Computed values

[SevenNet-0+D3(BJ) (machine-learned potential)] Sb2STe2 (Cm, #8), under an applied pressure of 6 GPa: V/N = 25.3 Å³/atom
[DFT (LDA)] K2SbNbO6 (P4/mmm) (remark: doubtful: it includes the strain energy of another functional's geometry): enthalpy of formation = -2.40 eV per atom
[PET-OMat-S (machine-learned potential)] L12 PdNi3: GH = 79.97 GPa, Hill-averaged Young's modulus = 210.1 GPa, C11 = 255.4 GPa, C12 = 153.9 GPa, C44 = 108.5 GPa, ν (Hill average) = 0.314
[PET-OMat-S (machine-learned potential)] VNiCu (Imm2): V/N = 11.8 Å³/atom
[HSE06@PBE] B3 ZnO: theoretical Eg (direct) = 2.397 eV; vs measured: band gap = 3.27 eV (zinc blende)
[DFT-PBEsol] YCr5Fe7 (Imm2, #44), (001) plane strained biaxially by +1%: distance from chromium to the furthest atom in its first coordination sphere = 2.631 Å, strain component in the direction normal to (001) = -0.697 %
[DFT (LDA)] PbTiS3 (R3m, #160), uniaxial strain ε = +1% along [11-20]: V/N = 20.5 Å³/atom
[DFT (LDA)] InB2N2P (Imm2, #44) (remark: doubtful: it includes the strain energy of another functional's geometry): enthalpy of formation = -0.63 eV per atom